Computed values

crystal & case & theory & Sc-Cl distance (bond that the reaction breaks) [Å] & Sc-Cl Mayer bond order (bond that the reaction breaks) & Si-F distance (bond that the reaction breaks) [Å] & Si-F Mayer bond order (bond that the reaction breaks) & Sc-F distance (bond that the reaction forms) [Å] & Sc-F Mayer bond order (bond that the reaction forms) \\
\hline
the reactant complex of the gas-phase ligand exchange ScCl3 + SiF4 → ScCl2F + SiClF3 & singlet & ωB97X-D3(BJ) & 2.29 & 1.01 & 1.62 & 0.94 & 2.21 & 0.17 \\